Simulation summary

Compound & Symmetry & Functional & Result \\
\hline
YZnAl & P$\bar{6}$m2 & r²SCAN & electric field gradient V$_{zz}$ at Y -3.99 ×10²¹ V/m²; EFG asymmetry parameter η at the Y site 0.00; electric field gradient V$_{zz}$ at Zn 6.31 ×10²¹ V/m²; EFG asymmetry parameter η at the Zn site 0.00; unsigned quadrupole coupling constant (QCC) of Zn 18.6 MHz; highest NQR transition frequency for Zn 5.58 MHz \\
Nb$_2$MoRh & P4/mmm & r²SCAN & electric field gradient V$_{zz}$ at Nb 2.33 ×10²¹ V/m²; EFG asymmetry parameter η at the Nb site 0.84; unsigned quadrupole coupling constant (QCC) of Nb 18.0 MHz; highest NQR transition frequency for Nb 2.82 MHz; electric field gradient V$_{zz}$ at Mo -7.33 ×10²¹ V/m²; EFG asymmetry parameter η at the Mo site 0.00 \\